[DFT-PBEsol] AlTa7 (No. 229): V/N = 17 Å³/atom
[DFT-PBEsol] Ce2MnN3 (Immm): compression modulus = 192 GPa
[DFT-r2SCAN] Cd3Bi2I12 (No. 162): rigidity modulus = 5 GPa, Young's modulus = 13 GPa
[DFT-r2SCAN] GaNb3 (No. 123): rigidity modulus = 47 GPa, Young's modulus = 130 GPa
[DFT-r2SCAN] TaTl3O4 (No. 173): V/N = 25 Å³/atom
[DFT-r2SCAN] TaO5As (No. 62): ρ = 5.81 g/cm^3, ΔE vs. competing phases = 10 meV per atom, atomisation energy per atom = 5.75 eV per atom
[r2SCAN+D4] nevskite (bismuth monoselenide): ρ = 7.88 g/cm^3, ΔE vs. competing phases = 5 meV per atom, density of states at the Fermi level = 0.06 per eV per atom; vs observed: density 7.98 g/cm³
[DFT-r2SCAN] Pt4Er3 (No. 148): rigidity modulus = 34 GPa, Young's modulus = 95 GPa
[DFT-r2SCAN] Nb5Re2Os (I4/mmm), (112) surface: γ_surf = 3.1 J/m^2
[DFT-r2SCAN] MoRu (P-3m1): heat of formation = 0.1 eV per atom
[DFT-r2SCAN] Ir13Fe3 (No. 38): largest local moment = 3.21 μ_B, saturation magnetic polarisation Js = 0.00 T, magnitude of the spin polarisation of the Fermi-level density of states = 0.00 %, E(lowest non-FM order) − E(FM) = -85 meV per magnetic atom
[DFT-r2SCAN] TlBaBiTeO6 (P4/nmm): compression modulus = 122 GPa
[r2SCAN+rVV10] Cs2SnSe2S (C2/m): heat of formation = -1.1 eV per atom
[DFT-r2SCAN] Lu5Pd2Au (P4/ncc): compression modulus = 79 GPa
[DFT-r2SCAN] Ir2Nd2BaH12Te(001) surface (No. 11) (remark: 4f levels left out): ionisation energy = 4.1 eV
[r2SCAN+rVV10] Zn7Cd7CuGdTe8Se8 (No. 8): heat of formation = -0.7 eV per atom